First-principles data

Ti at the coincidence interface of Cu(111) with N-terminated TiN(111), one solute atom per 0.66 nm², matched at 4:3 surface cells, rotated by 30°, TiN strained by -2.4% and -2.4%
functional: r2SCAN
remark: this method missed its lab check; an idealized interface, with no sites tried inside the TiN; the two sides sheared, so it depends on the coverage
Rice-Wang strengthening energy per solute atom (positive = strengthening, negative = embrittling), solute remaining on the TiN surface: -1.52 eV
change in Griffith work of interfacial separation due to the solute, per unit area, solute on the TiN free surface after cleavage: -0.37 J/m^2

interstitial carbon impurity at the Σ5 (310)[001] symmetric tilt grain boundary of CsCl-type RhAl, Γ = 1/0.84 atoms/nm²
functional: RPBE
remark: not checked against measurements
Rice-Wang embrittlement energy per solute atom, signed negative for embrittlers and positive for cohesion enhancers, solute not redistributed after cleavage: 0.15 eV

S at the coincidence interface of Cu(111) with Ru(0001), one solute atom per 0.72 nm², matched at 13:12 surface cells, rotated by 16.1°, Ru strained by -2.7% and -2.7%
functional: r2SCAN
remark: this method missed its lab check; an idealized interface, with no sites tried inside the Ru; the conductor would break within itself first
change in Griffith work of interfacial separation per solute atom (Rice-Wang, negative if embrittling), solute on the ruthenium fracture surface: -2.72 eV
segregation-induced change in ideal work of fracture per unit area, solute ending up on the Ru fracture surface: -0.61 J/m^2

Cl_Si substitutional defect at the coincidence-site interface of B20-type CoSi(001) and N-terminated TiN(111), Γ = 1/1.15 atoms/nm², 6:15 interface supercell, twisted by 0°, TiN lattice strained 1.5% and -2.4%
functional: RPBE
remark: the same calculation in r2SCAN missed its lab check; an idealized interface, with no sites tried inside the TiN; the host has moments that may be an artifact; the interface was relaxed in a higher electronic state
Rice-Wang strengthening energy per solute atom (positive = strengthening, negative = embrittling), solute remaining on the TiN surface: -2.32 eV

Nb at the Cu/β-Si$_{3}$N$_{4}$ coincidence phase boundary, (111) plane of Cu against (0001) plane of β-Si$_{3}$N$_{4}$, Γ = 1/0.50 atoms/nm², 9:1 interface supercell, twisted by 0°, Si$_{3}$N$_{4}$ lattice strained -0.3% and -0.3%
functional: RPBE
remark: the same calculation in r2SCAN missed its lab check; an idealized interface, with no sites tried inside the Si3N4; the conductor would break within itself first; the fracture surfaces are metastable; includes a transfer of charge that parted faces wouldn't have
Rice-Wang strengthening energy per solute atom (positive = strengthening, negative = embrittling), solute remaining on the Si$_{3}$N$_{4}$ surface: -0.24 eV

Cu Σ5 (001) twist GB (fcc) with Co, Γ = 1/0.64 atoms/nm²
functional: r2SCAN
remark: only its sign was checked against measurements
Rice-Wang change in cleavage work per impurity atom (negative when embrittling), impurity at its minimum-energy site on either cleaved surface: 0.09 eV
work of separation with solute minus that without, per area (solute at the most stable site of either fracture surface): 0.02 J/m^2

Rh Σ5 (001) twist GB (fcc) with Mg, Γ = 1/0.72 atoms/nm²
functional: PBEsol
remark: only its sign in r2SCAN was checked against measurements
Rice-Wang change in cleavage work per impurity atom (negative when embrittling), impurity at its minimum-energy site on either cleaved surface: -0.48 eV

Ru substituting for Al at the Σ3 (111)[1-10] symmetric tilt grain boundary in CsCl-type NiAl, one solute atom per 0.57 nm²
functional: r2SCAN
remark: not checked against measurements
Rice-Wang embrittlement energy per solute atom, signed negative for embrittlers and positive for cohesion enhancers, solute not redistributed after cleavage: 0.84 eV
change in ideal work of separation per area, solute remaining where cleavage leaves it: 0.24 J/m^2
surface segregation energy from a substitutional site in bulk NiAl, solute left at its as-cleaved site (negative if bound): 0.22 eV

B at the coincidence-site interface formed by joining Mo(110) to Ru(0001), 1 solute per 1.05 nm², 15:16 surface unit cell match, twist angle 24.7°, Ru strain 3% and 0.9%
functional: PBEsol
remark: the same calculation in r2SCAN missed its lab check; an idealized interface, with no sites tried inside the Ru
change in Griffith work of interfacial separation per solute atom (Rice-Wang, negative if embrittling), solute on the ruthenium fracture surface: -0.01 eV

Cu substituting for Al at the Σ3 (112)[1-10] symmetric tilt grain boundary in CsCl-type RuAl, one solute atom per 0.87 nm²
functional: r2SCAN
remark: not checked against measurements; a lower, rearranged form isn't counted; the host has moments that may be an artifact
Rice-Wang change in cleavage work per impurity atom (negative when embrittling), impurity at its minimum-energy site on either cleaved surface: -0.25 eV
work of separation with solute minus that without, per area (solute at the most stable site of either fracture surface): -0.05 J/m^2
E$_{seg}$^FS (substitutional in bulk RuAl → lowest-energy site on either fracture surface, negative = bound): -0.60 eV

phosphorus at the coincidence-lattice interface of rhodium (111) with the oxygen-terminated (0001) face of α-quartz SiO$_{2}$, Γ = 1/0.81 atoms/nm², 13:4 interface supercell, twisted by 13.9°, SiO$_{2}$ lattice strained -1.5% and -1.5%
functional: RPBE
remark: the same calculation in r2SCAN missed its lab check; an idealized interface, with no sites tried inside the SiO2; a lower, rearranged form isn't counted; the fracture surfaces are metastable; the bare oxygen-rich face may have a lower form
change in Griffith work of interfacial separation per solute atom (Rice-Wang, negative if embrittling), solute on the rhodium fracture surface: -0.86 eV

Zr at the Σ11 symmetric tilt grain boundary of bcc Mo with boundary plane (332) and tilt axis [1$\bar{1}$0], Γ = 1/0.93 atoms/nm²
functional: RPBE
remark: only its sign in r2SCAN was checked against measurements
Rice-Wang change in cleavage work per impurity atom (negative when embrittling), impurity at its minimum-energy site on either cleaved surface: -0.35 eV

Mo at a Σ = 13 (31$\bar{4}$0)[0001] symmetric tilt GB in hexagonal close-packed Ru, Γ = 1/0.83 atoms/nm²
functional: r2SCAN
remark: only its sign was checked against measurements; the host has moments that may be an artifact
Rice-Wang embrittlement energy per solute atom, signed negative for embrittlers and positive for cohesion enhancers, solute not redistributed after cleavage: 0.31 eV
change in ideal work of separation per area, solute remaining where cleavage leaves it: 0.06 J/m^2

As substituting for Si at the (110) twin boundary in MnP-type NiSi, one solute atom per 0.68 nm²
functional: PBEsol
remark: not checked against measurements; the fracture surfaces are metastable
Rice-Wang change in cleavage work per impurity atom (negative when embrittling), impurity at its minimum-energy site on either cleaved surface: -1.16 eV

substitutional As on the Si site at the coherent C54 TiSi$_{2}$(001)/O-terminated α-quartz SiO$_{2}$(0001) interface, solute density one per 0.59 nm², 1:1 coincidence cell, 0.1° rotation, SiO$_{2}$ strained by -2.9% and -3.4%, cell setting with a shortest and c longest
functional: RPBE
remark: the same calculation in r2SCAN missed its lab check; an idealized interface, with no sites tried inside the SiO2; the conductor would break within itself first; the fracture surfaces are metastable; the bare oxygen-rich face may have a lower form
Rice-Wang strengthening energy per solute atom (positive = strengthening, negative = embrittling), solute remaining on the TiSi$_{2}$ surface: -0.59 eV

P substituting for Si at the coincidence interface of C54 TiSi2(001) with Si-terminated 3C-SiC(111), solute density one per 0.59 nm², 3:7 coincidence cell, 10.7° rotation, SiC strained by 1.6% and 1%, cell setting with a shortest and c longest
functional: r2SCAN
remark: this method missed its lab check; an idealized interface, with no sites tried inside the SiC
Rice-Wang strengthening energy per solute atom (positive = strengthening, negative = embrittling), solute remaining on the TiSi$_{2}$ surface: -0.49 eV
change in Griffith work of interfacial separation due to the solute, per unit area, solute on the TiSi$_{2}$ free surface after cleavage: -0.13 J/m^2

interstitial C at the coincidence interface of Si-terminated CoSi2(111) with Si-terminated 3C-SiC(111), one solute atom per 1.10 nm², matched at 9:13 surface cells, rotated by 13.9°, SiC strained by 1.5% and 1.5%
functional: RPBE
remark: the same calculation in r2SCAN missed its lab check; an idealized interface, with no sites tried inside the SiC; includes a transfer of charge that parted faces wouldn't have
Rice-Wang strengthening energy per solute atom (positive = strengthening, negative = embrittling), solute remaining on the SiC surface: 0.13 eV

interstitial C at the metastable form of the coincidence interface of RuAl(110) with O-terminated α-quartz SiO2(0001), Γ = 1/1.26 atoms/nm², 10:6 interface supercell, twisted by 0°, SiO$_{2}$ lattice strained 1.1% and -1%
functional: RPBE
remark: the same calculation in r2SCAN missed its lab check; an idealized interface, with no sites tried inside the SiO2; the partner has distorted; the clean interface may be only metastable; the host has moments that may be an artifact; the interface was relaxed in a higher electronic state; the conductor would break within itself first; the fracture surfaces are metastable; the bare oxygen-rich face may have a lower form
Rice-Wang strengthening energy per solute atom (positive = strengthening, negative = embrittling), solute remaining on the RuAl surface: -0.26 eV

H at the coincidence interface of Ru(0001) with bcc Ta(110), one solute atom per 0.76 nm², matched at 6:5 surface cells, rotated by 19.5°, Ta strained by 0.2% and -1.8%
functional: RPBE
remark: the same calculation in r2SCAN missed its lab check; an idealized interface, with no sites tried inside the Ta; the conductor would break within itself first
change in Griffith work of interfacial separation per solute atom (Rice-Wang, negative if embrittling), solute on the ruthenium fracture surface: -0.34 eV

interstitial C at the coincidence interface of Pnma NiSi(010) with Ta-terminated WC-type TaN(0001), one solute atom per 1.42 nm², matched at 5:19 surface cells, rotated by 7.4°, TaN strained by 3.5% and -3%
functional: RPBE
remark: the same calculation in r2SCAN missed its lab check; an idealized interface, with no sites tried inside the TaN; the conductor would break within itself first
Rice-Wang strengthening energy per solute atom (positive = strengthening, negative = embrittling), solute remaining on the NiSi surface: 0.18 eV

Cu(111)/Si-terminated 3C-SiC(111) coincidence interface containing O, Γ = 1/0.72 atoms/nm², 13:9 interface supercell, twisted by 13.9°, SiC lattice strained -1.4% and -1.4%
functional: r2SCAN
remark: this method missed its lab check; an idealized interface, with no sites tried inside the SiC; the conductor would break within itself first
change in Griffith work of interfacial separation per solute atom (Rice-Wang, negative if embrittling), solute on the copper fracture surface: 0.81 eV
segregation-induced change in ideal work of fracture per unit area, solute ending up on the Cu fracture surface: 0.18 J/m^2

interstitial F at the metastable form of the Σ5 (310)[001] symmetric tilt grain boundary in θ-CuAl2, Γ = 1/0.91 atoms/nm²
functional: r2SCAN
remark: not checked against measurements
Rice-Wang embrittlement energy per solute atom, signed negative for embrittlers and positive for cohesion enhancers, solute not redistributed after cleavage: -0.34 eV
change in ideal work of separation per area, solute remaining where cleavage leaves it: -0.06 J/m^2
interstitial-solute surface segregation energy, bulk CuAl$_{2}$ reference, as-cleaved solute position (negative for favorable segregation): -1.12 eV

P at the Rh/β-Si$_{3}$N$_{4}$ coincidence phase boundary, (111) plane of Rh against (0001) plane of β-Si$_{3}$N$_{4}$, Γ = 1/1.56 atoms/nm², 25:3 interface supercell, twisted by 30°, Si$_{3}$N$_{4}$ lattice strained 2% and 2%
functional: PBEsol
remark: the same calculation in r2SCAN missed its lab check; an idealized interface, with no sites tried inside the Si3N4
change in Griffith work of interfacial separation per solute atom (Rice-Wang, negative if embrittling), solute on the rhodium fracture surface: 0.11 eV

ruthenium atom in place of aluminum at the Σ5 [001](310) symmetric tilt grain boundary in L12 Al$_{3}$Sc, Γ = 1/1.06 atoms/nm²
functional: RPBE
remark: not checked against measurements
Rice-Wang change in cleavage work per impurity atom (negative when embrittling), impurity at its minimum-energy site on either cleaved surface: 0.78 eV

Cl at the coincidence interface of Mo(110) with Ti-terminated TiN(111), one solute atom per 0.98 nm², matched at 14:13 surface cells, rotated by 0.8°, TiN strained by 0.2% and -2.7%
functional: r2SCAN
remark: this method missed its lab check; an idealized interface, with no sites tried inside the TiN
Rice-Wang strengthening energy per solute atom (positive = strengthening, negative = embrittling), solute remaining on the TiN surface: -5.45 eV
change in Griffith work of interfacial separation due to the solute, per unit area, solute on the TiN free surface after cleavage: -0.89 J/m^2

S-doped Ir Σ5 (210)[001] symmetric tilt grain boundary (fcc), Γ = 1/0.83 atoms/nm²
functional: r2SCAN
remark: only its sign was checked against measurements; the fracture surfaces are metastable
Rice-Wang change in cleavage work per impurity atom (negative when embrittling), impurity at its minimum-energy site on either cleaved surface: -3.58 eV
work of separation with solute minus that without, per area (solute at the most stable site of either fracture surface): -0.69 J/m^2

interstitial O at the (211) twin boundary in C11b MoSi2, one solute atom per 0.85 nm²
functional: RPBE
remark: not checked against measurements
Rice-Wang embrittlement energy per solute atom, signed negative for embrittlers and positive for cohesion enhancers, solute not redistributed after cleavage: -1.98 eV

C interstitial at the Σ5 (310)/[001] symmetric tilt GB in NiSi$_{2}$ (fluorite structure), Γ = 1/0.92 atoms/nm²
functional: RPBE
remark: not checked against measurements; the fracture surfaces are metastable; the cut leaves faces that lie above the crystal's plain ones
Rice-Wang change in cleavage work per impurity atom (negative when embrittling), impurity at its minimum-energy site on either cleaved surface: -0.11 eV

interstitial N at the coincidence interface of C54 TiSi2(001) with bcc Ta(110), one impurity atom per 1.18 nm², supercell of 6:15 surface unit cells, 10.7° in-plane rotation, 1.6% and 0.2% strain applied to tantalum, indexed with a < b < c
functional: PBEsol
remark: the same calculation in r2SCAN missed its lab check; an idealized interface, with no sites tried inside the Ta; the conductor would break within itself first
change in Griffith work of interfacial separation per solute atom (Rice-Wang, negative if embrittling), solute on the tantalum fracture surface: -0.49 eV

Al substituting for Co at the coincidence interface of Si-terminated CoSi2(111) with two sheets of graphene, one solute atom per 1.10 nm², matched at 3:7 surface cells, rotated by 10.9°, graphene strained by 0.1% and 0.1%
functional: RPBE+D4
remark: the same calculation in r2SCAN missed its lab check; an idealized interface, with no sites tried inside the graphene
Rice-Wang strengthening energy per solute atom (positive = strengthening, negative = embrittling), solute remaining on the CoSi$_{2}$ surface: 0.08 eV

interstitial H at the coincidence interface of B20 CoSi(001) with Ru(0001), 1 solute per 0.96 nm², 5:15 surface unit cell match, twist angle 11.6°, Ru strain 2.5% and -1.4%
functional: PBEsol
remark: the same calculation in r2SCAN missed its lab check; an idealized interface, with no sites tried inside the Ru; the interface was relaxed in a higher electronic state; the conductor would break within itself first
change in Griffith work of interfacial separation per solute atom (Rice-Wang, negative if embrittling), solute on the ruthenium fracture surface: -0.71 eV

B_i at the CoSi$_{2}$(111)/Ti(0001) CSL interface (Si-terminated CoSi$_{2}$), 1 solute per 0.86 nm², 7:12 surface unit cell match, twist angle 10.9°, Ti strain -2.2% and -2.2%
functional: PBEsol
remark: the same calculation in r2SCAN missed its lab check; an idealized interface, with no sites tried inside the Ti; the partner has distorted; the fracture surfaces are metastable; the interface was relaxed in a higher electronic state; the conductor would break within itself first
Rice-Wang strengthening energy per solute atom (positive = strengthening, negative = embrittling), solute remaining on the CoSi$_{2}$ surface: 1.52 eV